Calculated properties

| Crystal | System | Functional | Mean gallium–ring nitrogen bond length [Å] | d$_{avg}$(Ga–OH) [Å] | Mean Ga–O(water) bond distance [Å] | Total number of HBs donated to the outer solvating waters | H-bond count with outer waters (solute as acceptor) |
|---|---|---|---|---|---|---|---|
| [Ga(C$_{3}$H$_{4}$N$_{2}$)(OH)(H$_{2}$O)$_{4}$]²⁺ dissolved in water | octahedral, singlet, ligand bound by 1 ring N, protonated at ring N; ligand, in any protonation state: imidazole | B3LYP-D4/C-PCM with 12 explicit outer waters | 2.024 | 1.922 | 2.038 | 10 | 2 |
| [Ga(C$_{6}$H$_{5}$N$_{3}$)(OH)(H$_{2}$O)$_{4}$]²⁺ dissolved in water | octahedral, singlet, ligand bound by 1 ring N, protonated at ring N; ligand, in any protonation state: benzotriazole | B3LYP-D4/C-PCM with 12 explicit outer waters | 2.086 | 1.909 | 2.034 | 8 | 4 |